DFT results

When trigonal Hf2SeS3 (P-3m1) is calculated with HSE06, the electronic dielectric constant is 7.31, the refractive index (RI) is 2.70, the birefringence δ is 0.732, the below-bandgap Fresnel reflectance is 0.212 and the αel is 22.5 Å³ per formula unit.
When NaSmTe2 (R-3m) is calculated with r2SCAN (remark: 4f levels left out), the phonon-induced slope of Eg(T) at 300 K without thermal expansion is -0.30 meV/K, the explicit (electron-phonon) part of the zero-point shift of Eg is -70 meV and the constant-volume vibrational band-gap renormalisation at 300 K is -133 meV.
When holes in ErAgGe (P-62m) is calculated with HSE06, the peak thermoelectric power factor per relaxation time at 300 K is 4.5 ×10¹⁰ W/(m K² s), the peak thermoelectric power factor per relaxation time at 600 K is 12 ×10¹⁰ W/(m K² s) and the peak thermoelectric power factor per relaxation time at 900 K is 19 ×10¹⁰ W/(m K² s).
When triclinic Ho2CuGe4O12 (P-1) is calculated with r2SCAN (remark: 4f levels left out), the distance to the convex hull is 27 meV atom⁻¹, the ρ is 5.85 g/cm³ and the total magnetic moment without the 4f contribution is 1 μB per formula unit.